DFT results

compound, case, functional, remark, mean effective coordination number of Be, mean bond length of Be [Å], mean Bader charge of Be [e], shortest distance from Be to O vacancy [Å], mean change in the bond vectors far from the dopants [Å]
unsupported 6-cation-layer HfO₂ (001) slab cleaved from the monoclinic P21/c phase, "2×1 lateral cell (53 Å²), no adsorbates, 1 substitutional Be at Hf sites and 1 V_O, dopants in the subsurface cation layer", r²SCAN+rVV10, not checked against measurements, 3.8, 1.691, 1.75, 3.28, 0.07